Au8ZnAl2 [P-1] by DFT-r2SCAN -> bare plasma frequency ω_pl 5.68 eV, r.m.s. Fermi speed 9.90 ×10⁵ m/s, product of resistivity and mean free path 16.1 ×10⁻¹⁶ Ω m², minimum plasma frequency 5.13 eV, maximum Drude plasma frequency 6.11 eV, ρλ product along the best axis 14.3 ×10⁻¹⁶ Ω m²
VNiRhGa [I-4m2] by DFT-r2SCAN -> bare plasma frequency ω_pl 3.05 eV, r.m.s. Fermi speed 3.54 ×10⁵ m/s, product of resistivity and mean free path 20.6 ×10⁻¹⁶ Ω m², minimum plasma frequency 2.44 eV, maximum Drude plasma frequency 3.31 eV, ρλ product along the best axis 17.8 ×10⁻¹⁶ Ω m²
Ca5RhPd4 [P4/mmm] by DFT-r2SCAN -> bare plasma frequency ω_pl 4.42 eV, r.m.s. Fermi speed 7.07 ×10⁵ m/s, product of resistivity and mean free path 18.7 ×10⁻¹⁶ Ω m², minimum plasma frequency 3.84 eV, maximum Drude plasma frequency 5.41 eV, ρλ product along the best axis 13.3 ×10⁻¹⁶ Ω m²
Mg2TaAl5 [I4/mmm] by DFT-r2SCAN -> bare plasma frequency ω_pl 4.68 eV, r.m.s. Fermi speed 5.96 ×10⁵ m/s, product of resistivity and mean free path 14.9 ×10⁻¹⁶ Ω m², minimum plasma frequency 3.47 eV, maximum Drude plasma frequency 5.19 eV, ρλ product along the best axis 12.1 ×10⁻¹⁶ Ω m²
BaIr2Cu [R3m] by DFT-r2SCAN -> bare plasma frequency ω_pl 4.35 eV, r.m.s. Fermi speed 5.82 ×10⁵ m/s, product of resistivity and mean free path 18.1 ×10⁻¹⁶ Ω m², minimum plasma frequency 1.42 eV, maximum Drude plasma frequency 5.23 eV, ρλ product along the best axis 12.5 ×10⁻¹⁶ Ω m²
ScHf5Co6 [Cmmm] by DFT-r2SCAN -> bare plasma frequency ω_pl 3.92 eV, r.m.s. Fermi speed 5.11 ×10⁵ m/s, product of resistivity and mean free path 17.2 ×10⁻¹⁶ Ω m², minimum plasma frequency 3.74 eV, maximum Drude plasma frequency 4.09 eV, ρλ product along the best axis 16.0 ×10⁻¹⁶ Ω m²
LaSc5Zn4 [P4/mmm] by DFT-r2SCAN -> bare plasma frequency ω_pl 3.52 eV, r.m.s. Fermi speed 3.30 ×10⁵ m/s, product of resistivity and mean free path 14.6 ×10⁻¹⁶ Ω m², minimum plasma frequency 1.98 eV, maximum Drude plasma frequency 4.07 eV, ρλ product along the best axis 11.3 ×10⁻¹⁶ Ω m²
Au3In [I4/mmm] by DFT-r2SCAN -> bare plasma frequency ω_pl 8.13 eV, r.m.s. Fermi speed 12.9 ×10⁵ m/s, product of resistivity and mean free path 9.86 ×10⁻¹⁶ Ω m², minimum plasma frequency 7.58 eV, maximum Drude plasma frequency 8.39 eV, ρλ product along the best axis 9.39 ×10⁻¹⁶ Ω m²
L21 TmAg2In by DFT-r2SCAN -> bare plasma frequency ω_pl 5.16 eV, r.m.s. Fermi speed 7.89 ×10⁵ m/s, product of resistivity and mean free path 15.6 ×10⁻¹⁶ Ω m²
CaRh2Al8 [Pbam] by DFT-r2SCAN -> bare plasma frequency ω_pl 2.76 eV, r.m.s. Fermi speed 5.92 ×10⁵ m/s, product of resistivity and mean free path 40.2 ×10⁻¹⁶ Ω m², minimum plasma frequency 1.44 eV, maximum Drude plasma frequency 4.25 eV, ρλ product along the best axis 17.9 ×10⁻¹⁶ Ω m²
La2ScPt4Zn3 [P-4m2] by DFT-r2SCAN -> bare plasma frequency ω_pl 3.55 eV, r.m.s. Fermi speed 4.42 ×10⁵ m/s, product of resistivity and mean free path 18.5 ×10⁻¹⁶ Ω m², minimum plasma frequency 2.87 eV, maximum Drude plasma frequency 3.84 eV, ρλ product along the best axis 15.4 ×10⁻¹⁶ Ω m²
YAgZnAl [F-43m] by DFT-r2SCAN -> bare plasma frequency ω_pl 5.80 eV, r.m.s. Fermi speed 9.57 ×10⁵ m/s, product of resistivity and mean free path 14.0 ×10⁻¹⁶ Ω m²
SrCuIn2 [Cmcm] by DFT-r2SCAN -> bare plasma frequency ω_pl 4.47 eV, r.m.s. Fermi speed 7.02 ×10⁵ m/s, product of resistivity and mean free path 18.3 ×10⁻¹⁶ Ω m², minimum plasma frequency 4.12 eV, maximum Drude plasma frequency 4.75 eV, ρλ product along the best axis 16.6 ×10⁻¹⁶ Ω m²
YWB3 [P21/m] by DFT-r2SCAN -> bare plasma frequency ω_pl 3.67 eV, r.m.s. Fermi speed 5.27 ×10⁵ m/s, product of resistivity and mean free path 20.6 ×10⁻¹⁶ Ω m², minimum plasma frequency 3.42 eV, maximum Drude plasma frequency 4.04 eV, ρλ product along the best axis 17.7 ×10⁻¹⁶ Ω m²
Sc2Mg2Cu2AuZn [P-4m2] by DFT-r2SCAN -> bare plasma frequency ω_pl 5.14 eV, r.m.s. Fermi speed 5.60 ×10⁵ m/s, product of resistivity and mean free path 11.2 ×10⁻¹⁶ Ω m², minimum plasma frequency 5.06 eV, maximum Drude plasma frequency 5.18 eV, ρλ product along the best axis 10.9 ×10⁻¹⁶ Ω m²
HfNbGe2Sb2 [P4mm] by DFT-r2SCAN -> bare plasma frequency ω_pl 3.14 eV, r.m.s. Fermi speed 5.26 ×10⁵ m/s, product of resistivity and mean free path 27.9 ×10⁻¹⁶ Ω m², minimum plasma frequency 1.70 eV, maximum Drude plasma frequency 3.65 eV, ρλ product along the best axis 21.1 ×10⁻¹⁶ Ω m²